We ran r2SCAN on InGaB2As4 (P1) (+1.5% biaxial strain in the (001) plane) and found that its strain energy per atom is 4.257 meV/atom and its mean biaxial stress (tension positive) is 2.349 GPa. When LaScAl2O6 (P-3m1) (+1.5% uniaxial strain along [11-20]) is calculated with PET-OMat-S (machine-learned potential), the strain energy per atom is 0.979 meV/atom and the axial stress under uniaxial loading (tensile positive) is 1.724 GPa.